a cubic VN(100)/cubic Ge(100) junction was studied in r2SCAN+rVV10, where its d_min (film–substrate) equals 2.55 Å and its interface dipole equals -0.84 eV.
the tetragonal Hf₃Si₂(100)/cubic GaAs(100) interface was studied in r2SCAN+rVV10 with HSE06 band edges (remark: this method failed a lab check: a barrier's change between two metals on one substrate), where its Schottky barrier Φn equals 0.82 eV and its Schottky barrier Φp equals 0.48 eV.